Simulation summary

Crystal, Symmetry, Method, Remark, Result
La3Nb2Ge2, P4/nmm, r²SCAN, the magnetic order is undecided, largest atomic moment 0.51 μB; magnetisation 0.03 T; size of the spin polarisation at Fermi level 12 %
Ag2ZnSnS3, P21, r2SCAN+rVV10, -, density 5.47 g/cm³; energy above competing phases 50 meV/atom; cohesive energy 3.41 eV/atom
Ru3Te5, R-3m, r2SCAN+rVV10, -, density 8.44 g/cm³; energy above competing phases 359 meV/atom; cohesive energy 4.10 eV/atom; states at Fermi level 0.79 per eV per atom
FrMoO3F, P4bm, r2SCAN+rVV10, -, density 6.28 g/cm³; energy above competing phases -4 meV/atom